Calculated properties

Within DFT (r2SCAN), CuHg2AlTeS3 (P1) is found to have a ρ_calc of 6.198 g/cm3, an average distance from each atom to its closest neighbor of 2.390 angstrom, a lattice parameter a of 5.810 angstrom, a b of 5.849 angstrom, a lattice parameter c of 6.914 angstrom and an average distance from the Al site to its 4 nearest neighbors of 2.360 angstrom. Within hybrid DFT (HSE06), Ag3AlB8 (P6/mmm) is found to have a computed electronic band gap of 0.00 eV. tetragonal VFePtPd (I-4m2) was studied in PBEsol+DMFT, where its max. long-lived d moment (PM state) equals 2.176 μ_B and its largest instantaneous d-shell magnetic moment equals 2.565 μ_B. Within rVV10, trigonal Zn2Al2Se5 (P-3m1) is found to have a directional harmonic mean hole mass ⟨1/m_h*⟩⁻¹ of 0.595 m₀, a Voigt–Reuss–Hill shear modulus of 20.05 GPa, a Young's modulus E in the Hill approximation of 51.78 GPa, a c11 of 92.35 GPa and a c12 of 36.63 GPa. orthorhombic sodium thioarsenate (Pmn21) was studied in hybrid DFT (HSE06), where its electron effective mass m* equals 0.57 m₀. trigonal TeAsI (P3m1) was studied in DSH, where its computed electronic band gap equals 1.40 eV. monoclinic LiCdInSe3 (Cm) (+2.4% biaxial strain in the (001) plane) was studied in DFT (PBEsol) (remark: doubtful), where its mean clamped-ion dielectric constant equals 6.756 and its n_avg (long-wavelength limit, mean over directions) equals 2.599. monoclinic BiSbGeO5 (Cm) was studied in r2SCAN0, where its mean atomic volume equals 14.4 Å³ per atom. Within revTPSS, D022 titanium trialuminide is found to have a formation enthalpy of -0.41 eV atom⁻¹. In experiments on it, the formation enthalpy is -34 kcal/mol, or -0.369 eV/atom. Within DFT (PBEsol), tetragonal Rb2Ca2AsSb (P4mm) is found to have a mean atomic volume of 37.0 Å³ per atom. Within PET-OMat-S (machine-learned potential), rhombohedral SnGe4 (R3m) (remark: without LO-TO splitting) is found to have a top zone-centre optical mode of 265 cm^-1. monoclinic In2AlGaSe4 (C2) was studied in DFT (PBEsol), where its highest Γ-point phonon frequency of the simulation cell equals 366.2 cm^-1.